DFT results

Sr15Ba (space group P4/mmm) / r2SCAN / lattice constant a 6.163 Å / lattice constant c 24.16 Å
TiNbCSn (space group P-3m1), neutral carbon monovacancy (next to 6 Nb), 32-site supercell, all Δμ = 0 relative to the elemental phases / LDA (remark: doubtful: it includes the strain energy of another functional's geometry) / defect formation energy 2.52 eV
Sn3HfS3Se5 (space group P3m1), neutral antisite selenium on the tin sublattice (site 3 of 3), supercell of 36 atoms / optB88-vdW / calculated widest gap near the Fermi level 0.445 eV / calculated gap between filled and empty levels 0.445 eV
K3Sb2(110) (space group C2/c), 19.3-Å-thick slab / vdW-DF-cx / density of states within about 0.2 eV of the Fermi level 0.503 states/eV per atom
Be17Zr2 (space group R-3m), neutral Zr vacancy, 38-atom cell / LDA / density of states within about 0.4 eV of the Fermi level 0.184 states/eV per atom
wurtzite magnesium selenide (space group P63mc), sulfur substitutional on selenium, 6.25% S-doped / PBEsol / calculated widest gap near the Fermi level 2.555 eV / calculated gap between filled and empty levels 2.555 eV; vs experiment: undoped MgSe (zincblende, F-43m): band gap 4.0 eV
In12C2PN3 (space group P1) / PBEsol / energy of formation 0.39 eV/atom
roquesite (copper indium sulfide), hafnium substitutional on indium, 1 out of 8 / r²SCAN+D3(BJ)-ATM / substitution energy -0.81 eV
zinc metasilicate (space group Ibam), gallium substitutional on silicon, 1 out of 8 / r2SCAN / net spin moment of the cell 1 μB / largest spin moment on one atom 0.374 μB
Rb4SiO4 (space group P-1) / PBEsol / energy of formation -2.04 eV/atom
FeMn (space group R-3m) / MS1 / calculated band gap 0.00 eV
MgRh2Pt (space group P4/mmm), neutral Pt vacancy, 32-atom cell / r2SCAN / density of states within about 0.4 eV of the Fermi level 0.849 states/eV per atom
ZnCu3Ni4 (space group I4/mmm), gallium substitutional on zinc, 1 out of 4 / r2SCAN / density of states within about 0.4 eV of the Fermi level 1.079 states/eV per atom
Co2TlSe2 (space group I4/mmm), (101) surface, 3.6 Å film / PBEsol+SOC / density of states within about 0.2 eV of the Fermi level 0.917 states/eV per atom / largest orbital moment on one atom, in size 0.053 μB
W2NbTaS8 (space group P3m1), neutral tungsten monovacancy (site 1 of 2), 36-site supercell, all Δμ = 0 relative to the elemental phases / r2SCAN (remark: doubtful: it includes the strain energy of another functional's geometry) / defect formation energy 5.62 eV
Zn8Ni4Y (space group C2/m), platinum substitutional on nickel, 1 out of 8 / SevenNet-0 (machine-learned potential) / substitution energy -0.77 eV
Zn2YGe2(001) (space group Cmcm), 6.0-Å-thick slab / PBEsol / mean distance to the nearest neighbour 2.650 Å / distance between the film's outermost nuclei 4.403 Å / shortest distance between two atoms 2.493 Å
NiCu2Al (space group R3m) / PET-OMat-S (machine-learned potential) / volume 12.3 Å³/atom
In2AuLa3Mg3(10-10) (space group P-62m), 19.9-Å-thick slab / r2SCAN / density of states within about 0.2 eV of the Fermi level 0.954 states/eV per atom
W2Hf2C3Si (space group P63/mmc), niobium substitutional on tungsten, 8.33% Nb-doped / HSE06 / density of states within about 0.4 eV of the Fermi level 0.277 states/eV per atom
Sc10Sb3As3 (space group P-62m), neutral Sc-on-Sb antisite, 32-atom cell / PBEsol / density of states within about 0.4 eV of the Fermi level 0.920 states/eV per atom
BiAgSr(010) (space group Pnma), 9.9-Å-thick slab / PBEsol / surface energy 0.68 J/m2
Ga4Au6Sr (space group P-6m2), tin substitutional on gallium (9-fold site), 1 out of 12 / r2SCAN / density of states within about 0.4 eV of the Fermi level 0.312 states/eV per atom
CuScSrTe3 (space group Cmcm) / PBEsol / volume 26.7 Å³/atom